Computed values

The (100) facet of SnSiO4 in I-4 (8.0 Å film) was studied in DFT (PBE), where its theoretical E_gap equals 3.0 eV. As measured, HfS2 (P-3m1) has a band gap of 1.96 eV (n-type). A freestanding sheet of 1T-HfS2 (5 layers) was studied in PBE0@PBE, where its theoretical E_gap equals 2.6 eV. Within DFT (PBEsol), the (001) facet of GaAl4 in C2/m (12.1 Å film) is found to have a theoretical E_gap of 0.0 eV. Within r²SCAN+rVV10, the (11-20) facet of ZrNbN2 in P-6m2 (9.2 Å film) is found to have a theoretical E_gap of 0.0 eV. When bulk SiSe2 (phase not stated) is measured, the band gap is 2.4 eV. The (110) facet of SiSe2 in I-42d (8.0 Å film) was studied in DFT (PBE), where its theoretical E_gap equals 1.9 eV. Within DFT (PBEsol), the (001) facet of rocksalt HfC in Fm-3m (11.4 Å film) is found to have a theoretical E_gap of 0.0 eV. Within HSE06@PBE, Y3AlF12 in Im-3m is found to have a theoretical E_gap of 8.8 eV. When Si0.5Ge0.5 (alloy, amorphous) is measured, the optical gap is 1.43 eV (film, hydrogenated a-Si,Ge:H, about 50 at.% Ge, magnetron sputtered, Tauc plot). The (001) surface of SiGe in Pnma (6.8 Å film, hydrogen-capped) was studied in GLLB-SC, where its theoretical E_gap equals 1.5 eV. As measured, bulk AlP (F-43m) has a band gap of 2.45 eV (300 K). Within DFT (PBEsol), the (110) facet of zincblende AlP (11.6 Å film) is found to have a theoretical E_gap of 1.1 eV. Within r2SCAN meta-GGA, In3NAsSb in Cm is found to have a theoretical E_gap of 0.0 eV. In the lab, bulk MgCl2 (R-3m) shows a band gap of 9.2 eV. A freestanding sheet of CdI2-type MgCl2 (4 layers) was studied in HSE06@PBE, where its theoretical E_gap equals 7.0 eV. Within HSE06 hybrid DFT, Cs2PbGeCl6 in Fm-3m is found to have a theoretical E_gap of 1.9 eV.